At the r²SCAN with HSE06 band edges level, an As atom occupying a Hf lattice site in monoclinic hafnia (remark: the host's gap may be too narrow; this method missed its lab check) shows an E(+/-) - E_VBM of 2.18 eV and an E_CBM - E(+/-) of 3.51 eV.
At the DFT (r2SCAN) level, Ga on Hf's site in HfZrO4 (space group Pc) (net spin 2 μB at charge +1 and 1 μB at charge 0, in a metastable form at charge +1) (remark: the same atoms are lower as another defect; one charge would lose its carrier to a band; the host itself traps this carrier about as well; this method missed its lab check) shows an E(+/0) - E_VBM of -0.11 eV and an E_CBM - E(+/0) of 4.57 eV.